Computed values

According to DFT-HSE06, K2Sn3Te5 (C2/m) has a lattice constant a of 16.82 Å, a lattice constant b of 4.505 Å, a lattice constant c of 11.94 Å, a density of 4.686 g/cm³, a mean distance to the nearest neighbour of 3.047 Å and a β of the conventional cell of 122.8 °.

According to r2SCAN+D3(BJ), Se substituting for Te (Se$_{\mathrm{Te}}$) (3-fold site) in δ-Sb$_{2}$Te (8.33% Se substitution) has a lattice constant a of 4.295 Å, a lattice constant c of 17.75 Å, a mean distance from the doped site to its 3 nearest neighbours of 2.824 Å and a change in volume per atom of -0.679 %.

According to DFT-r2SCAN, Hf$_{2}$TiSiO$_{8}$ (I$\bar{4}$m2) has a lattice constant a of 6.675 Å and a lattice constant c of 6.174 Å.

According to DFT-HSE06, RbLiZnS$_{2}$ (I$\bar{4}$m2) has a lattice constant a of 5.664 Å, a lattice constant b of 5.664 Å, a lattice constant c of 13.69 Å, a density of 3.355 g/cm³, a mean distance to the nearest neighbour of 2.625 Å and a mean distance from S to its 4 nearest neighbours of 2.399 Å.